Simulation summary

| Formula | Functional | Remark | Result |
|---|---|---|---|
| cubic Ag2O(100) deposited on hexagonal ZnO(10-10) | r²SCAN+rVV10 | - | work of separation 1.45 J/m²; shortest distance across 1.93 Å; interface dipole -0.384 eV |
| P63/mmc Mo2GaC(10-10) on P42/mnm MgF2(110) | r²SCAN+rVV10 with HSE06 band edges | this method failed a lab check: a barrier's change between two metals on one substrate | electron barrier 2.06 eV; hole barrier 7.57 eV |
| cubic Rb2S(110)/cubic GaAs(110) heterojunction | r²SCAN+rVV10 with HSE06 band edges | - | valence offset (film less substrate) -1.78 eV; conduction offset (film less substrate) -0.124 eV |
| cubic Au(111) deposited on orthorhombic OsSb2(010) | r²SCAN+rVV10 | this method failed a lab check: work of separation | work of separation 1.60 J/m² |
| cubic Al(111) deposited on trigonal MgBr2(0001) | r²SCAN+rVV10 | - | shortest distance across 3.68 Å; interface dipole 0.248 eV |
| orthorhombic WTe2(001) deposited on rhombohedral LaSb5O12(10-11) | r²SCAN+rVV10 | - | shortest distance across 1.91 Å; interface dipole -2.13 eV |
| amorphous SiO2/Pd3Cr interface | DFT-r2SCAN | a learned potential made the glass | effective work function 4.58 eV; work function of the parted electrode 4.69 eV; unrelaxed work of separation 0.494 J/m² |
| cubic NbN(100) deposited on orthorhombic CdP2(010) | r²SCAN+rVV10 | this method failed a lab check: work of separation | work of separation 1.21 J/m² |